First-principles data

LaIr$_2$Al$_2$ in P4/nmm / PET-OMat-S (machine-learned potential) / formation energy -0.9 eV/atom
TiIn in Pmma / PET-OMat-S (machine-learned potential) / formation energy -0.1 eV/atom
MnCdAl$_4$O$_8$ in F$\bar{4}$3m / r2SCAN / formation energy -2.9 eV/atom
Mo$_3$Ga$_2$B$_2$ in Immm / PBEsol / formation energy 0.1 eV/atom